Calculated properties

[HSE06@PBE] Li2HCl [R-3m], (11-20) surface, 8.3 Å film: ionization potential = 6.0 eV